{"compound": "Hf2Zr3Se10", "space_group": "P-1", "system": "S substituting for Se (S_Se) (site 3 of 5), substituted fraction x = 1/20", "method": "MS-B86bl", "remark": "doubtful: it includes the strain energy of another functional's geometry", "substitution energy [eV]": -0.30}
{"compound": "Sc3Ti2TaN6", "space_group": "C2/m", "system": "V substituting for Ti, 1 in 6", "method": "r2SCAN meta-GGA", "remark": "doubtful", "substitution energy [eV]": 1.23}
{"compound": "Ti4AuC2As", "space_group": "P-6m2", "system": "Cu substituting for Au (Cu_Au), substituted fraction x = 1/4", "method": "vdW-DF-cx", "remark": "doubtful: it includes the strain energy of another functional's geometry", "substitution energy [eV]": 1.08}
{"compound": "Sr3Fe2GaO9", "space_group": "P-3m1", "system": "Ni substituting for Fe (Ni_Fe), substituted fraction x = 1/6", "method": "r2SCAN meta-GGA", "substitution energy [eV]": 2.40}
{"compound": "V6RuCo", "space_group": "Pm-3", "system": "Cu substituting for Co (Cu_Co), substituted fraction x = 1/4", "method": "DFT-LDA", "remark": "doubtful: it includes the strain energy of another functional's geometry", "substitution energy [eV]": 0.99}
{"compound": "Sc4Ir3", "space_group": "R-3m", "system": "Ti substituting for Sc (Ti_Sc) (7-fold site), substituted fraction x = 1/16", "method": "PET-OMAD-S (machine-learned potential)", "substitution energy [eV]": 0.18}
{"compound": "Gd3InO6", "space_group": "Cmc21", "system": "Sn substituting for In (Sn_In), substituted fraction x = 1/4", "method": "BEEF-vdW", "remark": "doubtful: it includes the strain energy of another functional's geometry", "substitution energy [eV]": 0.78}
{"compound": "Sc6SiSe3S2", "space_group": "C2/m", "system": "Bi substituting for Sc (Bi_Sc) (site 2 of 2), substituted fraction x = 1/18", "method": "r2SCAN+D3(BJ)", "remark": "doubtful: it includes the strain energy of another functional's geometry", "substitution energy [eV]": 4.65}
{"compound": "LaCu2Zn4", "space_group": "I4/mmm", "system": "Ca substituting for La (Ca_La), substituted fraction x = 1/4", "method": "optB88-vdW", "remark": "doubtful: it includes the strain energy of another functional's geometry", "substitution energy [eV]": -0.08}
{"compound": "Hg3Zn4Te7", "space_group": "P1", "system": "Ga substituting for Zn (Ga_Zn) (site 2 of 4), substituted fraction x = 1/8", "method": "PET-MAD-S 1.6 (machine-learned potential)", "substitution energy [eV]": 0.37}
{"compound": "TaNbCAs", "space_group": "P-3m1", "system": "Ge substituting for As (Ge_As), substituted fraction x = 1/8", "method": "r2SCAN meta-GGA", "substitution energy [eV]": 0.62}
{"compound": "Ge", "space_group": "P43212", "system": "Zn substituting for Ge (site 1 of 2), 1 in 48", "method": "r2SCAN+rVV10", "substitution energy [eV]": 1.39}
{"compound": "GaAl2BAs4", "space_group": "R3m", "system": "Si substituting for Ga, 1 in 4", "method": "PET-OMat-S (machine-learned potential)", "substitution energy [eV]": 0.91}
{"compound": "Cd3HgS2Se2", "space_group": "R3m", "system": "In substituting for Hg, 1 in 4", "method": "r2SCAN meta-GGA", "remark": "doubtful", "substitution energy [eV]": -0.58}
{"compound": "MgZr2", "space_group": "C2/m", "system": "Na substituting for Zr (Na_Zr), substituted fraction x = 1/24", "method": "r2SCAN+SOC", "remark": "doubtful: it includes the strain energy of another functional's geometry", "substitution energy [eV]": 1.47}
{"compound": "sudovikovite (PtSe2)", "system": "Ir substituting for Pt (Ir_Pt), substituted fraction x = 1/18", "method": "r2SCAN+SOC", "remark": "doubtful: it includes the strain energy of another functional's geometry", "substitution energy [eV]": 0.12}